Computed values

compound	space group	case	functional	remark	result
pristine InP(110)	-	O atom (bonded to C, and to In of the surface; accepting an H bond from O) of intact adsorbed hexafluoroacetylacetone (enol), θ = 0.68 nm⁻²	HSE06 ΔSCF on r2SCAN+rVV10 geometries	not checked against measurements	O 1s chemical shift relative to O bonded to C in gas-phase Hhfac -2.96 eV
(110) surface of molybdenum with a 2×1 superstructure of oxygen in threefold hollows at half-monolayer coverage	-	O atom (in C12H10Co2O6; bonded to C, and to 2 Mo of the surface) of reacted dicobalt hexacarbonyl tert-butylacetylene (rearranged), θ = 0.55 nm⁻²	PBEsol ΔSCF on r2SCAN+rVV10 geometries	not checked against measurements; other products may be lower	ΔE_B(O 1s) + Φ(adsorbate-free surface), relative to gaseous Co2(CO)6(HC≡CtBu), O bonded to C -2.66 eV
amorphous In-Ga-Zn oxide (In:Ga:Zn = 1:3:2)	-	O atom (of those within 4 Å) whose 1s level changes most at an O vacancy holding one H (charge +1)	LAK ΔSCF on r2SCAN geometries	not checked against measurements; a learned potential made the glass; without the cell's charged background, about 0.2 eV higher per unit of positive charge; some sites include a lasting rearrangement of the glass	mean shift in O 1s core-electron binding energy (ΔCEBE) across the 3 sites whose first coordination shell is 1 In, 2 Ga and 1 Zn, measured from the O average in the defect-free film 0.45 eV
monoclinic hafnium oxide	P2₁/c	lanthanum–copper complex (La_{Hf}–Cuᵢ), charge -2, atom: O with 1 Cu at 2.00 Å, 2 Hf at 2.07 to 2.13 Å, 1 La at 2.43 Å and 1 O at 2.59 Å, 2.0 Å from the defect	PBEsol ΔSCF on r2SCAN geometries	such values missed their lab check	O 1s core-level shift relative to the same site in the perfect crystal -0.85 eV; O 1s binding energy minus its site-averaged value in the defect-free lattice -1.09 eV
amorphous In-Ga-Zn oxide (In:Ga:Zn = 1:1:2)	-	O atom (neighbours Zn at 1.98 Å (which has 4 O), Zn at 2.00 Å (4 O), In at 2.15 Å (5 O), In at 2.25 Å (6 O); 2.56 Å from the defect) at an O vacancy (charge 0; the missing O was bonded to 1 In and 2 Zn; nearest metals Zn at 1.6 Å, Zn at 1.6 Å, In at 2.1 Å, Zn at 2.8 Å and In at 3.0 Å)	LAK ΔSCF on r2SCAN geometries	not checked against measurements; a learned potential made the glass	O 1s binding energy relative to the average for oxygen in the defect-free film -0.65 eV
Al₂O₃ film on the Si(001) substrate	-	O atom (bonded to 3 Al at 1.83 to 1.85 Å; 2.3 Å from the defect's centre; 2.7 Å into the amorphous Al2O3 from the interface) at an O vacancy (charge 0; 2.8 Å into the amorphous Al2O3 from the interface) in a stack	HSE06 ΔSCF	atoms' shifts narrowly missed their lab check; one small model of the interface	ΔBE (O 1s, same atom, with defect minus without) 0.22 eV
a-In–Ga–Zn–O with cation ratio In:Ga:Zn = 1:3:6	-	O atom (neighbours Ga at 1.82 Å (which has 4 O), Zn at 1.98 Å (4 O), In at 2.06 Å (4 O)), quenched sample no. 7, free of defects	r2SCAN ΔSCF	not checked against measurements; a learned potential made the glass	O 1s binding energy relative to the average for oxygen in the defect-free film 0.21 eV
(101) surface of α-cristobalite SiO₂ with a single-silanol density of 4.9 nm⁻²	-	O atom (in a molecule with no bond to the surface; bonded to C and Si; one of 2 alike) of intact adsorbed (3-aminopropyl)triethoxysilane, θ = 0.61 nm⁻²	HSE06 ΔSCF on r2SCAN+rVV10 geometries	not checked against measurements	core-level O 1s binding-energy shift (relative to O bonded to C and Si in gaseous APTES) 0.16 eV
a-HfO₂/a-In₂O₃ stack	-	O atom (bonded to 3 In at 2.06 to 2.28 Å; 3.4 Å from the defect's centre; 5.4 Å into the amorphous In2O3 from the interface) at Al on In's site with added H (charge +1; 3.5 Å into the amorphous In2O3 from the interface) in a stack	r2SCAN ΔSCF on HSE06 geometries	atoms' shifts narrowly missed their lab check; one small model of the interface; includes a wider rearrangement of the stack	oxygen 1s binding energy minus its average over the interior of the amorphous In₂O₃ lacking the defect -0.16 eV
amorphous gallium zinc oxide with an atomic Ga:Zn ratio of 1:5	-	O atom (of a hydroxyl; neighbours Zn at 1.97 Å (which has 4 O), Zn at 2.06 Å (3 O), Zn at 2.36 Å (5 O); H at 0.984 Å; 0.98 Å from the defect) at interstitial H (charge -1; as a hydroxyl; nearest metals Zn at 2.5 Å, Zn at 2.6 Å, Zn at 2.7 Å, Zn at 2.8 Å and Zn at 2.9 Å)	HSE06 ΔSCF on r2SCAN geometries	a learned potential made the glass; metals trap two of the electrons, and in HSE06 such forms are almost never as stable as charge +1; includes a lasting rearrangement of the glass; without the cell's charged background, about 0.2 eV higher per unit of positive charge	O 1s binding energy relative to the average for oxygen in the defect-free film 0.88 eV
amorphous indium zinc oxide with an atomic In:Zn ratio of 1:2	-	O atom (of a hydroxyl; neighbours Zn at 2.07 Å (which has 5 O), In at 2.25 Å (5 O), In at 2.26 Å (4 O); H at 0.993 Å; 0.99 Å from the defect) at interstitial H (charge -1; as a hydroxyl; nearest metals Zn at 2.4 Å, Zn at 2.4 Å, Zn at 2.4 Å, Zn at 2.4 Å and In at 2.5 Å)	HSE06 ΔSCF on r2SCAN geometries	a learned potential made the glass; it may ionize in a larger cell; metals trap two of the electrons, and in HSE06 such forms are almost never as stable as charge +1; without the cell's charged background, about 0.2 eV higher per unit of positive charge	O 1s binding energy relative to the average for oxygen in the defect-free film 1.29 eV
amorphous indium zinc oxide with an atomic In:Zn ratio of 1:1	-	O atom (neighbours Zn at 1.90 Å (which has 4 O), Zn at 1.99 Å (5 O), In at 2.03 Å (4 O); 3.15 Å from the defect) at an O vacancy holding one H (charge +1; as H on metal; the missing O was bonded to 1 In and 2 Zn; nearest metals Zn at 1.8 Å, Zn at 1.9 Å, In at 2.4 Å, In at 3.4 Å and Zn at 3.5 Å)	HSE06 ΔSCF on r2SCAN geometries	not checked against measurements; a learned potential made the glass; without the cell's charged background, about 0.2 eV higher per unit of positive charge	O 1s binding energy relative to the average for oxygen in the defect-free film -0.08 eV
amorphous Al2O3 on amorphous InGa3Zn2O8	-	O atom (bonded to 1 Al at 1.81 Å, 1 Ga at 1.82 Å and 1 In at 2.24 Å; 1.9 Å from the defect's centre; 0.6 Å into the amorphous InGa3Zn2O8 from the interface) at an O vacancy (charge +2; 0.2 Å into the amorphous InGa3Zn2O8 from the interface) in a stack	PBEsol ΔSCF on HSE06 geometries	atoms' shifts narrowly missed their lab check; one small model of the interface; includes a wider rearrangement of the stack	ΔBE (O 1s, same atom, with defect minus without) 0.19 eV; O 1s core-level shift in the initial-state approximation, with respect to the same atom in the absence of the defect 0.01 eV; ΔE_B^final(O 1s), screening term only, vs. the same atom without the defect 0.18 eV
HfO₂/SiO₂ bilayer on (110) silicon	-	O atom (bonded to 2 Si at 1.63 to 1.64 Å with an angle of 136°; 5.8 Å from the defect's centre; 1.5 Å into the amorphous SiO2 from the SiO2/HfO2 interface nearest the channel's lower face) at interstitial H (charge +1; 0.2 Å into the amorphous SiO2 from the SiO2/HfO2 interface nearest the channel's lower face) in a stack	r2SCAN ΔSCF on HSE06 geometries	atoms' shifts narrowly missed their lab check; one small model of the interface	O 1s core-electron binding energy (CEBE) minus its mean inside the amorphous SiO₂ on the channel's top face without the defect 0.26 eV
amorphous HfO2 on amorphous In3GaZn2O8	-	O atom (bonded to 1 Zn at 1.94 Å and 2 Hf at 2.03 to 2.15 Å; 0.1 Å into the amorphous HfO2 from the interface) in a stack	HSE06 ΔSCF	atoms' shifts narrowly missed their lab check; one small model of the interface	core-level shift (CLS) of O 1s from its mean binding energy at interior sites of the amorphous HfO₂ -0.03 eV
amorphous gallium zinc oxide with an atomic Ga:Zn ratio of 5:1	-	O atom (neighbours Zn at 1.89 Å (which has 3 O), Ga at 1.91 Å (5 O), Ga at 1.94 Å (6 O)), quenched sample no. 6, free of defects	r2SCAN ΔSCF	not checked against measurements; a learned potential made the glass	O 1s binding energy relative to the average for oxygen in the defect-free film -1.10 eV
pristine Cu₂O(111)	-	O atom (in C13H17HfO; bonded to C and Hf) of reacted Hf(MeCp)2Me(OMe) (split into C13H17HfO (on O) and CH3 (on Cu)), θ = 0.81 nm⁻²	r2SCAN ΔSCF on r2SCAN+rVV10 geometries	not checked against measurements; another termination may be more stable; the surface is metastable, as it has a lower form; includes a rearrangement of the slab; other products may be lower; less sure, as electrons probably drifted into a level that the hole pulls down	core-level O 1s binding-energy shift (relative to O bonded to C and Hf in gaseous Hf(MeCp)2Me(OMe)) -0.06 eV; final-state (screening) part of the O 1s shift (relative to O bonded to C and Hf in gaseous Hf(MeCp)2Me(OMe)) -1.50 eV
SiO₂/Si(001) stack (structure 3)	-	O atom (bonded to 2 Si at 1.62 to 1.64 Å with an angle of 146°; 4.3 Å from the defect's centre; 0.5 Å into the amorphous SiO2 from the interface) at a Si vacancy with added 2 H (charge -1; spin moment 1 μB; 3.4 Å into the Si from the interface) in a stack	HSE06 ΔSCF	atoms' shifts narrowly missed their lab check; one small model of the interface; the mean of any spin-split line	ΔBE (O 1s, same atom, with defect minus without) -0.34 eV
amorphous In-Ga-Zn oxide (In:Ga:Zn = 2:3:1)	-	O atom (neighbours Ga at 1.84 Å (which has 4 O), In at 2.10 Å (5 O), In at 2.18 Å (6 O)), defect-free, quenched sample 8	LAK ΔSCF on r2SCAN geometries	not checked against measurements; a learned potential made the glass	O 1s binding energy relative to the average for oxygen in the defect-free film -0.49 eV
hydroxylated (010) surface of β-Ga₂O₃ with OH densities of 5.8 nm⁻² (terminal) and 5.8 nm⁻² (bridging)	-	O atom (in HOZn; bonded to H and Zn, and to Ga of the surface; accepting an H bond from O) of the adsorbed product of the step O-ZnEt* + H2O → O-Zn(OH)* + C2H6 (earlier: ZnEt2 binds at O-H and loses Et as C2H6), θ = 0.73 nm⁻²	HSE06 ΔSCF on r2SCAN+rVV10 geometries	not checked against measurements; the product may have lower forms	O 1s binding energy shift relative to O bonded to 2 H in gas-phase H₂O -2.57 eV
hexagonal La2O3	P-3m1	Cu on La's site, charge -2, atom: O with 3 La at 2.30 to 2.33 Å, 2.5 Å from the defect	HSE06 ΔSCF on r2SCAN geometries	such values missed their lab check	O 1s core-level shift relative to the same site in the perfect crystal -0.66 eV; O 1s binding energy minus its site-averaged value in the defect-free lattice -0.53 eV
a-In–Ga–Zn–O with cation ratio In:Ga:Zn = 2:1:3	-	O atom (neighbours Zn at 2.00 Å (which has 4 O), Zn at 2.02 Å (4 O), Zn at 2.07 Å (4 O), In at 2.12 Å (4 O); 2.32 Å from the defect) at an O vacancy (charge +2; the missing O was bonded to 2 In and 1 Zn; nearest metals Zn at 2.1 Å, In at 2.4 Å, In at 2.8 Å, Zn at 3.1 Å and Zn at 3.1 Å)	HSE06 ΔSCF on r2SCAN geometries	not checked against measurements; a learned potential made the glass; includes a lasting rearrangement of the glass; without the cell's charged background, about 0.2 eV higher per unit of positive charge	O 1s binding energy relative to the average for oxygen in the defect-free film 0.57 eV
zinc oxide	-	silver–tin complex (Ag_{Zn}–Sn_{Zn}), charge +1, atom: O with 2 Zn at 1.94 Å, 1 Sn at 2.11 Å and 1 Ag at 2.28 Å, 2.1 Å from the defect	r2SCAN ΔSCF	such values missed their lab check	binding-energy shift of the O 1s photoemission peak from its position in the defect-free material 0.20 eV; O 1s initial-state CLS vs. defect-free bulk 0.38 eV; final-state term of the O 1s CLS (referenced to the defect-free bulk) -0.18 eV
a-Al₂O₃/a-SiO₂ stack	-	O atom (bonded to 3 Al at 1.75 to 1.82 Å; 3.5 Å from the defect's centre; 3.4 Å into the amorphous Al2O3 from the interface) at an O vacancy with added 2 H (charge +2; 0.4 Å into the amorphous Al2O3 from the interface) in a stack	HSE06 ΔSCF	atoms' shifts narrowly missed their lab check; one small model of the interface; includes a wider rearrangement of the stack	ΔBE (O 1s, same atom, with defect minus without) 1.97 eV
amorphous HfO2 on amorphous InGaZnO4	-	O atom (bonded to 1 Ga at 1.85 Å and 2 In at 2.12 to 2.20 Å; 4.6 Å from the defect's centre; 4.6 Å into the amorphous InGaZnO4 from the interface) at an O vacancy (charge 0; 0.9 Å into the amorphous InGaZnO4 from the interface) in a stack	r2SCAN ΔSCF on HSE06 geometries	atoms' shifts narrowly missed their lab check; one small model of the interface	ΔBE (O 1s, same atom, with defect minus without) 0.12 eV
a-Al₂O₃ with Pt(111) top and bottom electrodes	-	O atom (bonded to 3 Al at 1.81 to 1.84 Å; 4.4 Å into the amorphous Al2O3 from the electrode's outer plane) in a stack	PBEsol ΔSCF on r2SCAN geometries	atoms' shifts narrowly missed their lab check; one small model of the interface; the shift's zero is unsure by a few tenths of an eV	O 1s CLS vs. mean BE in a-Al₂O₃ at 3–5.5 Å from the metal 0.40 eV; initial-state contribution to the O 1s core-level shift relative to the mean line in the amorphous Al₂O₃ at 3 to 5.5 Å from the metal 0.41 eV; O 1s final-state shift vs. the mean BE in a-Al₂O₃ at 3–5.5 Å from the metal -0.01 eV
amorphous HfO2 on monolayer WS2	-	O atom (bonded to 4 Hf at 2.08 to 2.41 Å; 4.6 Å from the defect's centre; 5.2 Å into the amorphous HfO2 from the other interface) at an O vacancy (charge +2; 4.2 Å into the amorphous HfO2 from the interface) in a stack	HSE06 ΔSCF on HSE06+D3(BJ) geometries	atoms' shifts narrowly missed their lab check; one small model of the interface	ΔBE (O 1s, same atom, with defect minus without) 0.53 eV
clean (111) facet of bixbyite-structured In₂O₃	-	O atom (bonded to H and C, and to In of the surface; donating an H bond to O) of intact adsorbed MeOH, θ = 0.56 nm⁻²	PBEsol ΔSCF on r2SCAN+rVV10 geometries	not checked against measurements	shift in oxygen 1s binding energy from that of oxygen bonded to hydrogen and carbon in methanol vapour -0.92 eV
amorphous indium gallium oxide with an atomic In:Ga ratio of 1:2	-	O atom (neighbours Ga at 1.84 Å (which has 5 O), Ga at 1.85 Å (4 O), In at 2.15 Å (6 O)), quenched sample no. 7, free of defects	r2SCAN ΔSCF	not checked against measurements; a learned potential made the glass	O 1s binding energy relative to the average for oxygen in the defect-free film -0.06 eV
amorphous indium zinc oxide with an atomic In:Zn ratio of 5:1	-	O atom (neighbours Zn at 1.98 Å (which has 4 O), In at 2.11 Å (5 O), In at 2.22 Å (6 O), In at 2.26 Å (4 O); 2.67 Å from the defect) at an O vacancy holding one H (charge +1; as H on metal; the missing O was bonded to 4 In; nearest metals In at 2.0 Å, In at 2.4 Å, In at 2.4 Å, In at 2.9 Å and In at 3.4 Å)	HSE06 ΔSCF on r2SCAN geometries	not checked against measurements; a learned potential made the glass; without the cell's charged background, about 0.2 eV higher per unit of positive charge	O 1s binding energy relative to the average for oxygen in the defect-free film 0.67 eV
a-In–Ga–Zn–O with cation ratio In:Ga:Zn = 3:2:1	-	O atom (neighbours Ga at 1.90 Å (which has 5 O), Zn at 1.97 Å (4 O), In at 2.19 Å (6 O), In at 2.23 Å (6 O)), quenched sample no. 8, free of defects	LAK ΔSCF on r2SCAN geometries	not checked against measurements; a learned potential made the glass	O 1s binding energy relative to the average for oxygen in the defect-free film 0.36 eV
clean (001)-oriented C54 TiSi₂ surface	-	O atom (bonded to 2 Si and Ti of the surface) of reacted Mo(CO)6 (split into C6MoO5 (on Si and Ti) and O (on Si and Ti)), θ = 0.64 nm⁻²	RPBE ΔSCF on r2SCAN+rVV10 geometries	not checked against measurements; the thin slab distorts; the surface is metastable, as it has a lower form; other products may be lower	O 1s XPS chemical shift (work function of the adsorbate-free surface added) from O bound to C in gas-phase molybdenum hexacarbonyl -4.54 eV